DFT results

* Mg3CdO4 (space group Cmmm): r2SCAN meta-GGA avg. Bader charge (Mg) 1.75 e, avg. Bader charge (Cd) 1.21 e, avg. Bader charge (O) -1.61 e
* C9H7Br2NO2 (space group Cc): r²SCAN+rVV10 avg. Bader charge (C) 0.30 e, avg. Bader charge (H) 0.16 e, avg. Bader charge (O) -1.19 e, avg. Bader charge (N) -1.33 e, avg. Bader charge (Br) -0.05 e
* K3YSi2O7 (space group P63/mmc): r2SCAN meta-GGA avg. Bader charge (K) 0.85 e, avg. Bader charge (Y) 2.30 e, avg. Bader charge (Si) 3.31 e, avg. Bader charge (O) -1.64 e
* monoclinic AgZn<sub>8</sub> (space group #12): r2SCAN meta-GGA avg. Bader charge (Ag) -0.39 e, avg. Bader charge (Zn) 0.05 e
* CaY3Co (space group Pm-3m): r2SCAN meta-GGA avg. Bader charge (Ca) 1.04 e, avg. Bader charge (Y) 0.77 e, avg. Bader charge (Co) -3.37 e
* hexagonal La<sub>10</sub>Si<sub>8</sub>N<sub>3</sub> (space group #189): r2SCAN meta-GGA avg. Bader charge (La) 1.54 e, avg. Bader charge (Si) -1.28 e, avg. Bader charge (N) -1.72 e
* C12H16Cl2CuN4O4 (space group P21/c): r²SCAN+rVV10 avg. Bader charge (N) -1.33 e, avg. Bader charge (H) 0.33 e, avg. Bader charge (Cu) 1.24 e, avg. Bader charge (C) 0.43 e, avg. Bader charge (O) -1.21 e, avg. Bader charge (Cl) -0.77 e
* cubic ordered In<sub>0.875</sub>Al<sub>0.125</sub>Sb (space group #216): r²SCAN+rVV10 avg. Bader charge (In) 0.53 e, avg. Bader charge (Al) 1.74 e, avg. Bader charge (Sb) -0.68 e
* tetragonal LaCoGeSi<sub>2</sub> (space group #107): r2SCAN meta-GGA avg. Bader charge (La) 1.49 e, avg. Bader charge (Co) -0.77 e, avg. Bader charge (Ge) -0.64 e, avg. Bader charge (Si) -0.04 e
* rhombohedral Mg<sub>3</sub>Ni<sub>2</sub>Sn<sub>2</sub> (space group #166): r2SCAN meta-GGA avg. Bader charge (Mg) 1.53 e, avg. Bader charge (Ni) -1.44 e, avg. Bader charge (Sn) -0.85 e
* In3SbSe2 (space group I4/mmm): r²SCAN+rVV10 avg. Bader charge (In) 0.77 e, avg. Bader charge (Sb) -0.46 e, avg. Bader charge (Se) -0.92 e
* tetragonal ZrZn<sub>11</sub> (space group #141): r2SCAN meta-GGA avg. Bader charge (Zr) 1.44 e, avg. Bader charge (Zn) -0.13 e
* monoclinic HfCo<sub>3</sub>Si<sub>2</sub> (space group #12): r2SCAN meta-GGA avg. Bader charge (Hf) 1.78 e, avg. Bader charge (Co) -0.62 e, avg. Bader charge (Si) 0.05 e
* orthorhombic Pd<sub>6</sub>Ag<sub>5</sub>Ga (space group #71): r2SCAN meta-GGA avg. Bader charge (Pd) -0.20 e, avg. Bader charge (Ag) 0.10 e, avg. Bader charge (Ga) 0.69 e
* Sc2Ag2Al (space group Cmmm): r2SCAN meta-GGA avg. Bader charge (Sc) 1.42 e, avg. Bader charge (Ag) -1.10 e, avg. Bader charge (Al) -0.65 e
* Mg5ZrRh6 (space group Cmmm): r2SCAN meta-GGA avg. Bader charge (Mg) 1.58 e, avg. Bader charge (Zr) 1.63 e, avg. Bader charge (Rh) -1.59 e
* trigonal Sr<sub>2</sub>Zn<sub>2</sub>O<sub>2</sub>TeSe (space group #156): r2SCAN meta-GGA avg. Bader charge (Sr) 1.57 e, avg. Bader charge (Zn) 0.85 e, avg. Bader charge (O) -1.42 e, avg. Bader charge (Te) -0.91 e, avg. Bader charge (Se) -1.09 e
* monoclinic La<sub>6</sub>Bi<sub>5</sub>Te (space group #12): r²SCAN+rVV10 avg. Bader charge (La) 1.55 e, avg. Bader charge (Bi) -1.59 e, avg. Bader charge (Te) -1.37 e
* tetragonal La<sub>4</sub>PtZn<sub>3</sub> (space group #123): r2SCAN meta-GGA avg. Bader charge (La) 1.24 e, avg. Bader charge (Pt) -1.71 e, avg. Bader charge (Zn) -1.09 e
* tetragonal Y<sub>2</sub>Ir<sub>3</sub>CuP<sub>4</sub> (space group #115): r2SCAN meta-GGA avg. Bader charge (Y) 1.80 e, avg. Bader charge (Ir) -0.80 e, avg. Bader charge (Cu) 0.20 e, avg. Bader charge (P) -0.35 e
* trigonal ScRh<sub>3</sub>Zn<sub>2</sub> (space group #164): r2SCAN meta-GGA avg. Bader charge (Sc) 1.58 e, avg. Bader charge (Rh) -0.75 e, avg. Bader charge (Zn) 0.34 e
* monoclinic K<sub>4</sub>W<sub>2</sub>O<sub>6</sub>S<sub>2</sub>·3H<sub>2</sub>O (space group #15): r2SCAN meta-GGA avg. Bader charge (K) 0.88 e, avg. Bader charge (W) 2.67 e, avg. Bader charge (O) -1.16 e, avg. Bader charge (H) 0.61 e, avg. Bader charge (S) -1.02 e
* monoclinic Ba<sub>3</sub>Au<sub>4</sub>Zn<sub>7</sub> (space group #12): r2SCAN meta-GGA avg. Bader charge (Ba) 1.27 e, avg. Bader charge (Au) -1.05 e, avg. Bader charge (Zn) 0.05 e
* tetragonal Pd<sub>2</sub>AgCd<sub>3</sub> (space group #123): r2SCAN meta-GGA avg. Bader charge (Pd) -0.42 e, avg. Bader charge (Ag) -0.21 e, avg. Bader charge (Cd) 0.35 e
* C13H11NO5 (space group P-1): r²SCAN+rVV10 avg. Bader charge (C) 0.38 e, avg. Bader charge (H) 0.24 e, avg. Bader charge (O) -1.25 e, avg. Bader charge (N) -1.37 e
* monoclinic C<sub>24</sub>H<sub>28</sub>EuLiN<sub>8</sub>S<sub>4</sub> (space group #5): r²SCAN+rVV10 avg. Bader charge (Li) 0.92 e, avg. Bader charge (Eu) 1.90 e, avg. Bader charge (C) 0.31 e, avg. Bader charge (N) -1.33 e, avg. Bader charge (H) 0.05 e, avg. Bader charge (S) -0.24 e
* monoclinic K<sub>2</sub>SrThTe<sub>4</sub> (space group #10): r²SCAN+rVV10 avg. Bader charge (K) 0.80 e, avg. Bader charge (Sr) 1.47 e, avg. Bader charge (Th) 2.09 e, avg. Bader charge (Te) -1.29 e
* monoclinic AgAu<sub>4</sub>Sn (space group #12): r2SCAN meta-GGA avg. Bader charge (Ag) 0.24 e, avg. Bader charge (Au) -0.26 e, avg. Bader charge (Sn) 0.79 e
* monoclinic CaAc<sub>2</sub>B<sub>10</sub>O<sub>19</sub> (space group #5): r2SCAN meta-GGA avg. Bader charge (Ca) 1.67 e, avg. Bader charge (Ac) 2.41 e, avg. Bader charge (B) 2.43 e, avg. Bader charge (O) -1.62 e
* monoclinic C<sub>6</sub>H<sub>10</sub>S (space group #15): r²SCAN+rVV10 avg. Bader charge (C) -0.08 e, avg. Bader charge (H) 0.05 e, avg. Bader charge (S) -0.03 e
* trigonal Sr<sub>3</sub>P<sub>6</sub>O<sub>6</sub>N<sub>8</sub> (space group #147): r2SCAN meta-GGA avg. Bader charge (Sr) 1.70 e, avg. Bader charge (P) 3.70 e, avg. Bader charge (O) -1.58 e, avg. Bader charge (N) -2.23 e
* orthorhombic HfTi<sub>2</sub>Ir (space group #71): r2SCAN meta-GGA avg. Bader charge (Hf) 0.90 e, avg. Bader charge (Ti) 0.81 e, avg. Bader charge (Ir) -2.52 e